DFT results

compound	space group	experiment	method	remark	ΔHf [eV/atom]
MgZrCo4	F-43m, #216	-	MACE-MPA-0 (machine-learned potential)	-	-0.20
Pt4Sb	I4/m, #87	-	r2SCAN meta-GGA	-	-0.08
RuPt2NiAl4	Cmmm	-	BLYP	doubtful: it includes the strain energy of another functional's geometry	-0.80
Zr4Ag	I4/mmm, #139	-	DFT (PBEsol)	-	-0.07
NiSn	Cmcm, #63	NiSn (phase not stated): formation enthalpy -62.7 kJ/mol (298 K)	r2SCAN meta-GGA	-	-0.10
Nb2VC3	P4/mmm, #123	-	PET-OMat-S (machine-learned potential)	-	-0.45
V3Sn	P4/mmm, #123	V3Sn (cubic, Pm-3n): formation enthalpy -66.9 kJ/mol (298 K)	r2SCAN+SOC	-	-0.06
ordered Ba2Si0.5Ge0.5Te4	Pm, #6	-	PBEsol+D3(BJ)	doubtful: it includes the strain energy of another functional's geometry	-0.99
Ti3Ni3In2Ga	Amm2, #38	-	MACE-MPA-0 (machine-learned potential)	-	-0.36
Mg2Zr3Cu	P4/mmm, #123	-	r2SCAN+SOC	doubtful: it includes the strain energy of another functional's geometry	0.03
Mg4Zn3CdIn4	P-43m	-	PET-OMat-S (machine-learned potential)	-	-0.04
WRh7	Fm-3m	-	r2SCAN meta-GGA	-	-0.11